Simulation summary

According to HISS + transition-state theory with r2SCAN prefactors, H_O in a-GaZnO (Ga:Zn = 1:2) (mean over sites) (remark: a learned potential made the glass; not checked against measurements) has a log10 of the lowest-barrier hop's rate per second (charge +1, from H on metal to a hydroxyl, at 100 °C) of -6.7, a log10 of the lowest-barrier hop's rate per second (charge +1, from H on metal to a hydroxyl, at 250 °C) of -1.1 and a log10 of the lowest-barrier hop's rate per second (charge +1, from H on metal to a hydroxyl, at 400 °C) of 2.1.

At the transition-state theory on rev-vdW-DF2//r2SCAN+rVV10 level, the reaction Ru(CO)3(tmm·H)* + H2 → RuH(CO)3* + tmm·H2 on amorphous SiO2 with 4.1 OH per nm², carrying the product of O-H* + Ru(tmm)(CO)3 → O-Ru(CO)3(tmm·H)* (1.45 nm² cell, gas at 10 Pa) (remark: not checked against measurements; one patch of a glass that a learned potential made; the slab has a lower form) shows a Arrhenius activation energy of the reaction from the adsorbed state (250 °C) of 1.17 eV, a log10 of the rate constant of the reaction from the adsorbed state in s⁻¹ (250 °C) of 0.6, a log10 of the reverse rate constant in s⁻¹ (250 °C) of 6.1, a Arrhenius activation energy of desorption of the gaseous product (250 °C) of 0.36 eV, a log10 of the rate constant of desorption of the gaseous product in s⁻¹ (250 °C) of 12.5 and a log10 of the reaction probability per collision (250 °C) of -12.8.

According to r2SCAN+rVV10, a wurtzite-phase Al₀.₆₇Sc₀.₃₃N(0001) layer between two aluminum (111) contacts held at the same potential (8 cation planes thick, ordered alloy with zigzag chains of the rarer cation, fcc Al strained to fit the film, abrupt single-domain model, with 2/3 N added for each outermost cation at its top interface, polarized toward the top interface, at the interface that the polarization points away from) (remark: not checked against measurements; an electrode reconstructed) has an areal density of contacts from the film's N to the electrode's Al of 10.9 per nm², a shortest length of contacts from the film's N to the electrode's Al of 1.93 Å, a mean length of contacts from the film's N to the electrode's Al of 1.95 Å, an areal density of contacts from the film's Sc to the electrode's Al of 14.5 per nm², a shortest length of contacts from the film's Sc to the electrode's Al of 2.92 Å and a mean length of contacts from the film's Sc to the electrode's Al of 3.24 Å.

At the a collision-limit estimate on r2SCAN-D4//PBE0-D3(BJ) level, the gas-phase reaction TiCl3(OEt) → TiCl2(OEt) + Cl (remark: not checked against measurements) shows a log10 of an upper bound on the high-pressure rate constant in s⁻¹ (200 °C) of -28.8, a log10 of an upper bound on the high-pressure rate constant in s⁻¹ (300 °C) of -20.7 and a log10 of an upper bound on the high-pressure rate constant in s⁻¹ (400 °C) of -15.1.

At the ωB97X-D3(BJ) level, gaseous Me2C=CH2 (name: isobutene) shows a zero-point energy of 2.956 eV.

At the r2SCAN+rVV10 level, polar orthorhombic Hf₀.₅Zr₀.₅O₂ whose cation sites are 6.25% La and 3.12% Ce, with 1.56% of the O sites vacant to compensate (stress-free, one quasi-random Zr15Hf14La2CeO63 cell) shows an effective coordination number of Ce of 6.9, a mean bond length of Ce of 2.279 Å, an effective coordination number of O of 3.3 and a mean bond length of O of 2.147 Å.

At the r2SCAN-D4//ωB97X-D3(BJ) level, the gas-phase dissociative ionization e⁻ + SiH2(SiMe3) → SiH(SiMe3)⁺ + H + 2 e⁻ (remark: not checked against measurements) shows a thermochemical threshold energy at 0 K of 10.49 eV.

At the rev-vdW-DF2 level, CoI/CoSi(100) with mixed Co/Si termination shows a net Bader charge on the adsorbate of -0.46 e, a work function change on adsorption (one adsorbate per 1.17 nm²) of 0.09 eV and a highest harmonic wavenumber of the adsorbate of 267 cm-1.

According to HSE06 + Boltzmann transport with a constant relaxation time, tetragonal TlCu₄S₃ (P4/mmm) (r2SCAN structure) (remark: the same calculation in r2SCAN missed its lab check on Hall coefficients for a constant mean free path; so anisotropic that a polycrystal's value can lie far from the mean) has an ordinary weak-field Hall coefficient at 295 K (negative if electron-like) (field along a) of 1.93 ×10⁻¹⁰ m³/C, an ordinary weak-field Hall coefficient at 295 K (negative if electron-like) (field along c) of 5.14 ×10⁻¹⁰ m³/C and an ordinary weak-field Hall coefficient at 295 K (negative if electron-like) (averaged over directions) of 3.00 ×10⁻¹⁰ m³/C.

At the RPBE//rev-vdW-DF2 level, the formation of CF₂C(O)CHC(CF₃)O* and F* from an adsorbed hfac ligand on the Cu(111) facet (hfac: hexafluoroacetylacetonate) shows an activation barrier from the adsorbed reactant of 1.33 eV.

At the HSE06 on r2SCAN geometries level, an O atom (bonded to 1 Ga and 2 Zn; to 1 In, 1 Ga and 2 Zn without the defect; 3.81 Å from the defect) at interstitial H (charge -1; as a hydroxyl; nearest metals Ga at 2.3 Å, In at 2.8 Å, In at 2.9 Å, In at 3.2 Å and In at 3.3 Å) in amorphous InGaZnO₄ (remark: such values missed their lab check; a learned potential made the glass; it may ionize in a larger cell; metals trap two of the electrons, and in HSE06 such forms are almost never as stable as charge +1; the sign means little, as η is near 1) shows a quadrupole coupling C_Q of ¹⁷O of -3.15 MHz.

At the r2SCAN+rVV10 level, one He atom in amorphous SiCN:H with a hydrogen content of 39 at.% (simulation cell Si₃₆N₂₂C₂₈H₅₄) (at one cell's lowest site, centred 2.29 Å from the nearest atom of the undisturbed glass, closest contact He to H 2.30 Å, at rest) (remark: the glass is a bond-switching model) shows a Bader charge of He of -0.01 e, a largest displacement of an atom of the glass of 0.02 Å and a strain energy of the glass of 0.00 eV.

According to rev-vdW-DF2, Hf(MeCp)2Me(OMe) adsorbed on Mo(110), with half a layer of O in threefold hollows (2×1) (coverage 0.55 per nm², intact) (remark: at best metastable, as a reacted form is lower in r2SCAN+rVV10) has a shortest bond from adsorbate C to surface Mo of 2.34 Å.

At the detailed balance with unit sticking on r2SCAN+rVV10//rev-vdW-DF2 level, H₂O/CoSi₂(111) (Si-terminated) (remark: the same calculation in rev-vdW-DF2 missed its lab check on binding energies) shows a log10 of the desorption rate constant in s⁻¹ (200 °C) of 10.8, a log10 of the desorption rate constant in s⁻¹ (300 °C) of 11.5 and a log10 of the desorption rate constant in s⁻¹ (400 °C) of 11.9.

According to rev-vdW-DF2//r2SCAN+rVV10, the reaction Si-H* + Ir(acac)3 → Si-Ir(acac)2* + Hacac (ligand exchange on a hydrogen-ended surface) on Si(100)-(2×1), with one H on each dimer atom (1.18 nm² cell) (remark: not checked against measurements; a structure isn't fully relaxed) has an adsorption energy before reaction (negative if bound) of -0.64 eV, a reaction energy (from the separated reactants to the separated products) of 0.66 eV, a reaction energy (from the separated reactants to the separated products, at the best site found) of -0.26 eV and a reaction energy (from the separated reactants to the adsorbed products, before desorption) of -0.18 eV.

According to r²SCAN, an O atom (bonded to 2 In and 2 Ga; 3.39 Å from the defect) at an O vacancy holding one H (charge +1; as H on metal; the missing O was bonded to 1 In, 1 Ga and 1 Zn; nearest metals Zn at 1.7 Å, In at 2.1 Å, Ga at 2.5 Å, Ga at 3.0 Å and Zn at 3.6 Å) in amorphous phase of In-Ga-Zn-O with 2:1:1 cation stoichiometry (remark: such values missed their lab check; a learned potential made the glass; includes a lasting rearrangement of the glass) has a quadrupole coupling C_Q of ¹⁷O of -2.99 MHz and a field-gradient asymmetry η of 0.57.

According to r2SCAN on HSE06 geometries, interstitial ruthenium (Ruᵢ) in monoclinic hafnium(IV) oxide (charge +2, spin 1, about Ci symmetry, nucleus: O with 4 Hf at 2.18 to 2.29 Å, 2.64 Å from the atom with the most spin, mean of 2 alike) (remark: the ground state is unsure; the sign means little, as η is near 1) has a quadrupole coupling eQVzz/h of ¹⁷O of 1.31 MHz.

At the HISS level, F-doped amorphous Ga-Zn-O (one F_O, Ga:Zn = 5:1) (at an O site originally bonded to Ga at 1.85 Å, Ga at 1.85 Å, Ga at 1.89 Å) (remark: a learned potential made the glass; not checked against measurements; one site in one model; the ion has left its site, so it's more like an interstitial near a neutral vacancy; a lower form of another sort isn't counted) shows a transition level below conduction band (+1/-1) of 0.58 eV.

At the r²SCAN level, titanium at the aluminum position (TiAl) in zinc-blende aluminum monophosphide (F4̄3m) (remark: the spin is unsure) shows a unpaired electrons (charge +1) of 0.0, a unpaired electrons (charge 0) of 1, a unpaired electrons (charge -1) of 2, a local moment on the Ti atom (charge 0, in its PAW sphere) of 0.84 μB and a local moment on the Ti atom (charge -1, in its PAW sphere) of 1.40 μB.

According to unimolecular rate theory on PBE0-D3(BJ), gaseous cyclo[C(CO)CHCHCHCH] (10 Pa in 100 Pa of N2) (remark: the same calculation in ωB97M-V missed its lab check on main-group rates; faster routes may be missing) has a log10 of an upper bound on the total one-step unimolecular decomposition rate in s⁻¹ (100 °C) of -30.2, a log10 of an upper bound on the total one-step unimolecular decomposition rate in s⁻¹ (200 °C) of -19.9, a log10 of an upper bound on the total one-step unimolecular decomposition rate in s⁻¹ (300 °C) of -13.3, a log10 of an upper bound on the total one-step unimolecular decomposition rate in s⁻¹ (400 °C) of -8.6 and a temperature at which an upper bound on the total one-step unimolecular decomposition rate reaches 0.01 s⁻¹ of 620 °C.

At the RPBE on rescaled rev-vdW-DF2 geometries level, As substituting for one Ru atom 2.3 Å beneath the stepped Ru(101̄5) surface (remark: the same calculation in rev-vdW-DF2 missed its lab check on pure metals) shows a substitution energy (As taken from gaseous AsH3 minus 3/2 H2, Ru returned to solid Ru) of 0.11 eV and a segregation energy (from the like site 3.9 Å deep, negative if this site is favored) of -0.34 eV.

At the CCSD(T)//ωB97X-D3(BJ) level, the gas-phase dissociative electron attachment e⁻ + TeMe2 → TeMe⁻ + CH3 (remark: not checked against measurements) shows a thermochemical threshold energy at 0 K of 0.52 eV.

At the transition-state theory on optB88-vdW//r2SCAN+rVV10 level, the reaction Ta(NtBu)(NMe2)3 → Ta(NtBu)(NMe2)2* + NMe2* (Ta(NtBu)(NMe2)3 = (tert-butylimido)tris(dimethylamido)tantalum) at a full inhibitor layer of aniline (bound by aniline → C6H6N* + ½ H2; 2.0 per nm²), less one molecule per cell, on W(110) (clean surface) (1.48 nm² cell, gas at 10 Pa) (remark: not checked against measurements; an unconfirmed saddle; with estimated vibrations) shows a Arrhenius activation energy of the reaction from the adsorbed state (250 °C) of 0.24 eV, a log10 of the rate constant of the reaction from the adsorbed state in s⁻¹ (250 °C) of 10.8, a log10 of the reverse rate constant in s⁻¹ (250 °C) of 11.6 and a log10 of the forward rate per site in s⁻¹, ignoring the reverse reaction (250 °C) of 4.1.

At the r2SCAN-D4//ωB97X-D3(BJ) level, H⁻ formation from gaseous Ge₂H₆ by electron-induced ion-pair dissociation, leaving GeH₂(GeH₃)⁺ (remark: not checked against measurements) shows a thermochemical threshold energy at 0 K of 10.29 eV.

According to r2SCAN+rVV10 on rescaled rev-vdW-DF2 geometries, Ga in place of one Ni atom 0.7 Å below the Ni-terminated δ-Ni2Si(100) surface (axes b < a < c, Ga relaxes off the site) (remark: the same calculation in rev-vdW-DF2 missed its lab check on pure metals; the clean slab may be magnetic) has a substitution energy (Ga taken from gaseous GaH3 minus 3/2 H2, Ni returned to ferromagnetic solid Ni) of -1.54 eV.

At the LAK + Boltzmann transport with a constant mean free path level, tetragonal Ca₅Pt₃ (I4/mcm) (r2SCAN structure) (remark: the same calculation in r2SCAN missed its lab check) shows an ordinary weak-field Hall coefficient at 295 K (negative if electron-like) (field along a) of 1.13 ×10⁻¹⁰ m³/C, an ordinary weak-field Hall coefficient at 295 K (negative if electron-like) (field along c) of 1.57 ×10⁻¹⁰ m³/C and an ordinary weak-field Hall coefficient at 295 K (negative if electron-like) (averaged over directions) of 1.27 ×10⁻¹⁰ m³/C.

At the DFT-LDA level, perovskite SrTiO3 with 4 Ba for Sr in 8 formula units (one quasi-random cell, (001) film clamped to the lattice of SrMoO3, space group Cc, pseudocubic axes a ≤ b) (remark: the same calculation in r2SCAN+rVV10 missed its lab check; for one orientation of the dopants; the cell is polar, so this may be a frozen ferroelectric's response; r2SCAN+rVV10 missed a lab check of how strain shifts anatase's soft mode; omits the quantum motion that keeps real SrTiO3 non-polar) shows a soft-mode frequency along a of 91 cm-1, a soft-mode frequency along b of 91 cm-1, a soft-mode frequency along c of 63 cm-1, a soft-mode share of the ionic permittivity along a of 0.14, a soft-mode share of the ionic permittivity along b of 0.14 and a soft-mode share of the ionic permittivity along c of 0.93.

According to rev-vdW-DF2, the band of the O-H stretch of OH bonded to two Al (the higher in wavenumber of 2 such; 2 modes per cell) at the reacting site before the step O-H* + Hf(OMe)4 → O-Hf(OMe)3* + MeOH on hydroxylated (0001) surface of α-Al₂O₃ at a bridging OH coverage of 15.3 nm⁻² (1.4 nm² cell) (remark: such values missed their lab check in r2SCAN+rVV10) has a harmonic wavenumber (intensity-weighted mean) of 3731 cm-1.

According to CCSD(T)//PBE0-D3(BJ), the gas-phase reaction Ga(NEt2)3 + H2S → Ga(NEt2)2(SH) + HNEt2 (remark: not checked against measurements) has a reaction enthalpy at 298 K of -59.5 kJ/mol.

According to LDA on r2SCAN+rVV10 geometries, the 180° (110) domain wall of tetragonal KNbO₃ (at -2% biaxial strain across the polar axis) (remark: not checked against measurements; the path didn't fully converge; may not be converged with the cell's length) has a barrier for the whole wall to move one step of 108.1 mJ/m².

According to r2SCAN+rVV10//rev-vdW-DF2, the splitting of adsorbed SiBr₃I into adsorbed SiBr₃ and one iodine adatom on the silicon-terminated (210) face of TiSi (axis lengths b < c < a) (remark: not checked against measurements) has a reaction energy (each species adsorbed separately) of -1.85 eV.

According to PBE0-D3(BJ), the gas-phase reaction MoEtCl5 → MoCl5 + Et has a bond dissociation enthalpy at 298 K of 43.0 kJ/mol and a reaction entropy at 298 K and 1 bar of 189 J/(mol K).